## cubic SrSnO3 (space group Pm-3m)
DFT (r2SCAN) results
mass per unit volume: 6.31 g cm⁻³
E<sub>coh</sub>: 5.16 eV per atom
measured: SrSnO3 (orthorhombic, Pnma): density = 6.56 g/cm³ (powder, X-ray density)

## rutile (TiO<sub>2</sub>)
r2SCAN+rVV10 results
calculated E<sub>g</sub> (direct): 2.22 eV
measured: smallest direct gap = 3.2 eV (rutile)

## Au<sub>2</sub>Cs<sub>4</sub>O (space group #12)
DFT (r2SCAN) results
atomic volume: 38.2 Å³/atom

## Sn<sub>2</sub>GaBa (space group #129)
DFT (r2SCAN) results
formation energy: -0.41 eV per atom

## elpasolite LaNaCs<sub>2</sub>Br<sub>6</sub>
DD-r2SCANH with spin-orbit coupling results
calculated energy gap: 7.07 eV

## Co<sub>3</sub>Fe<sub>14</sub>Lu<sub>2</sub> (space group #166)
DFT (r2SCAN) results
total magnetic moment per atom: 2.18 Bohr magnetons per atom

## NaCl-type CaTe
DFT (r2SCAN) results
total magnetic moment per atom: 0.00 Bohr magnetons per atom

## FeMnCuO<sub>4</sub> (space group #74)
r2SCAN+U results
max. atomic moment: 3.95 μB
μ_0M_s: 0.32 T
magnitude of the spin polarization at the Fermi level: 100 %
energy of the lowest non-ferromagnetic order relative to the ferromagnetic state: -40 meV per magnetic atom

## FeMn<sub>2</sub>V<sub>2</sub>B<sub>2</sub> (space group #59)
DFT (r2SCAN) results
calculated energy gap: 0.00 eV

## Mn<sub>3</sub>CAs (space group #140)
DFT (r2SCAN) results
atomic volume: 12.3 Å³/atom

## PdNiNa<sub>2</sub>F<sub>6</sub> (space group #14)
DFT-PBE results
atomic volume: 12.8 Å³/atom

## LiThIrSn (space group F-43m)
hybrid DFT (HSE06) results
calculated energy gap: 1.42 eV

## TiMnO<sub>4</sub> (space group #109)
DFT-PBE results
mass per unit volume: 4.60 g cm⁻³
energy relative to the most stable decomposition products: 41 meV/atom
E<sub>coh</sub>: 5.94 eV per atom

## Cd(OH)2 (space group Pmn21)
r2SCAN+D4 results
mass per unit volume: 5.01 g cm⁻³
energy relative to the most stable decomposition products: 23 meV/atom
measured: Cd(OH)2 (P-3m1): density = 4.79 g/cm³ (given as specific gravity)

## HfNi<sub>2</sub>Te<sub>3</sub> (space group #11)
r2SCAN+rVV10 results
remark: the magnetic order is undecided
total magnetic moment per atom: 0.13 Bohr magnetons per atom

## Os<sub>2</sub>LiNaO<sub>6</sub> (space group #190)
DFT (r2SCAN) results
max. atomic moment: 0.85 μB
μ_0M_s: 0.00 T
energy of the lowest non-ferromagnetic order relative to the ferromagnetic state: -115.8 meV per magnetic atom